baddeleyite-type HfO<sub>2</sub>, Rh replacing Hf, charge -2, spin 1/2, about C1 symmetry, nucleus: Rh with 5 O at 2.02 to 2.20 Å, part of the defect and with the most spin / PBEsol on HSE06 geometries (remark: transition-metal guests' couplings missed their lab check; the orbital term is left out, and may be large) / isotropic ¹⁰³Rh hyperfine coupling a 17.2 MHz / axial ¹⁰³Rh hyperfine coupling b (A∥ = a + 2b) -23.0 MHz
ordered Hf<sub>0.5</sub>Zr<sub>0.5</sub>O<sub>2</sub> (Pc, monoclinic), Rh replacing Hf, polar orthorhombic phase, Hf and Zr in alternate (001) planes, charge -2, spin 1/2, about C1 symmetry, nucleus: Rh with 5 O at 2.08 to 2.26 Å, part of the defect and with the most spin / r2SCAN on HSE06 geometries (remark: transition-metal guests' couplings missed their lab check; the orbital term is left out, and may be large) / isotropic ¹⁰³Rh hyperfine coupling a 17.9 MHz / axial ¹⁰³Rh hyperfine coupling b (A∥ = a + 2b) -21.4 MHz